With r2SCAN+rVV10, we obtain for Ca3S8SnSr3 [R-3m, No. 166] a formation enthalpy of -2.07 eV atom⁻¹.
Calculations on Al2Cl8InK [R-3, No. 148] with r2SCAN+rVV10 yield an average atomic basin volume of potassium from Bader analysis of 23.0 Å³, an average atomic basin volume of indium from Bader analysis of 32.7 Å³, an average atomic basin volume of aluminum from Bader analysis of 4.5 Å³ and an average atomic basin volume of chlorine from Bader analysis of 34.0 Å³.
With r2SCAN meta-GGA, we obtain for C2SSc4Sn [P-6m2, No. 187] an unscreened plasma energy of the conduction electrons of 3.71 eV, a minimum unscreened plasma energy over polarizations of 0.25 eV, a lowest plasmon excitation energy of 0.96 eV, an onset of interband transitions of 0.83 eV, a transparency window width above the plasmon energy of 0.00 eV and a total solar absorptance of an opaque surface of 55 %.
Calculations on Ag4AlCa2Zn3 [P-4m2, No. 115] with r2SCAN meta-GGA yield an interband ε_2 at 0.5 eV of 108, an interband ε_2 at 0.75 eV of 55, an interband ε_2 at 1 eV of 34, an interband ε_2 at 1.25 eV of 27, an interband ε_2 at 1.5 eV of 17 and an interband ε_2 at 2 eV of 7.5.